Simulation summary

C2H6 adsorption complex on OH-covered amorphous SiO2, with 4.1 OH groups/nm², adsorbed as the whole molecule, 0.69 per square nanometre / ωB97M-V//r2SCAN+rVV10 (remark: the same calculation in r2SCAN+rVV10 missed its lab check; one small patch, and a learned potential made the glass; the surface is metastable, as it has a lower form) / adsorption energy (negative if bound): -0.37 eV
PtSi (Pnma), free-standing 0.74 nm diameter [100] nanowire, 16 atoms per repeat, as Pt8Si8 / PBEsol on rescaled r2SCAN geometries (remark: partly reconstructed from the ideal cut) / density of states at the Fermi level (broadened, with the Fermi level inside its gap): 0.153 states/(eV atom)
amorphous InGaZnO4, Ga atom (with a share of the trapped electrons; neighbours O at 1.86, 1.89 and 1.96 Å; nearest metal In at 2.74 Å; 2.82 Å from the defect) at interstitial H (charge -1; as a hydroxyl; nearest metals Ga at 2.5 Å, Ga at 2.7 Å, In at 2.7 Å, Zn at 2.7 Å and Ga at 2.8 Å) / DFT-r2SCAN (remark: a learned potential made the glass; it may ionize in a larger cell; metals trap two of the electrons, and in HSE06 such forms are almost never as stable as charge +1; includes a lasting rearrangement of the glass) / gain of s electrons in the atom's sphere (relative to the same atom without the defect): 0.12
clean Mo(110) surface, H2O adsorbed on a full inhibitor layer of bis(dimethylamino)dimethylsilane (bound by SiMe2(NMe2)2 → SiC6H17N2* + ½ H2; 2.0 per nm²), 1.54 nm² supercell, gas pressure 10 Pa / transition-state theory on optB88-vdW//r2SCAN+rVV10 (remark: r2SCAN+rVV10 missed its lab check on layers' densities and losses; includes a rearrangement of the surface) / log10 of the equilibrium fractional coverage by the intact molecule, ignoring reactions (250 °C): -10.7
OH-terminated m-HfO2(-111) (terminal OH: 2.3 nm⁻², bridging OH: 2.3 nm⁻²), surface Hf atom (bonded to 6 O, and to N of the adsorbate; 1.7 Å below the adsorbate-free surface's top heavy atom; one of 2 alike) beside the adsorbed product of the step O-Hf(NEtMe)3* → O-Hf(NEtMe)(NMeCHMe)* + HNEtMe (earlier: Hf(NEtMe)4 binds at O-H and loses NEtMe as HNEtMe), 0.76 nm⁻² coverage / r2SCAN ΔSCF on r2SCAN+rVV10 geometries (remark: its lab check passed, but had no case like this; the product may have lower forms; less sure for a transition metal in a compound) / initial-state part of the Hf 4f7/2 shift (relative to the substrate's own line): -0.06 eV
Al (Fm-3m), free-standing 0.42 nm thick (110) film, 3 atomic layers / DFT-r2SCAN / density of states at the Fermi level: 0.412 states/(eV atom)
interstitial H near the interface of amorphous SiO2 on amorphous InGaZnO4, 1.5 Å into the amorphous SiO2 from interface 1, bonded to 1 O at charge +1, bonded to 1 In + 1 Zn at charge -1 / DFT-HSE06 (remark: one site in one model; one charge is only metastable; not converged with the cell's size; its depth differs with its charge; this method missed its lab check; includes rebonding) / mass-weighted displacement ΔQ between the charge states (+1/-1): 15.4 amu^½ Å
adsorbed HCl on Si(110):H with every surface Si site bearing one H, adsorbed as the whole molecule, 0.80 per square nanometre / RPBE-D3//r2SCAN+rVV10 (remark: not checked against measurements) / adsorption energy (negative if bound): -0.15 eV
Cl-atom loss on electron ionization of gaseous InCl(PH3) (products: In(PH3)⁺ + Cl + 2 e⁻) / CCSD(T)//ωB97X-D3(BJ) (remark: not checked against measurements) / thermochemical threshold energy at 0 K: 9.65 eV
the gas-phase dissociation MgMe(NH2) → MgMe + NH2 / PBE0-D3(BJ)//ωB97X-D3(BJ) (remark: not checked against measurements) / bond dissociation energy at 0 K: 3.39 eV
wurtzite-type Al0.67Sc0.33N(0001) capacitor with Ti-terminated TiN(111) electrodes at zero bias, interface with P oriented away from the electrode, 12 cation planes in the film, ordered zigzag chains of minority cations, film's in-plane lattice imposed on NaCl-type TiN, abrupt monodomain model / r2SCAN+rVV10 (remark: not checked against measurements; the electrode is strained by up to 5.6%) / areal density of contacts from the film's N to the electrode's Ti: 25.3 per nm² / shortest length of contacts from the film's N to the electrode's Ti: 2.22 Å / mean length of contacts from the film's N to the electrode's Ti: 2.31 Å / areal density of contacts from the film's Al to the electrode's Ti: 14.5 per nm² / shortest length of contacts from the film's Al to the electrode's Ti: 2.63 Å / mean length of contacts from the film's Al to the electrode's Ti: 2.86 Å
Si dangling bond (Si_2Ge≡Si•) near the interface between nitrided SiO2 and Si0.75Ge0.25(110) strained to the Si lattice, 0.6 Å into the Si0.75Ge0.25 from interface 1, total charge 0, reaction: Si• + H2 → Si-H + H / LC-ωPBE (remark: one path at one site in one model; the released atom ends up bonded, not free; an end point may not be fully relaxed; more than one step, with one saddle converged; the same calculation in HSE06 missed its lab check) / energy of the transition state relative to the neutral dangling bond alone and H2 in the gas: 1.27 eV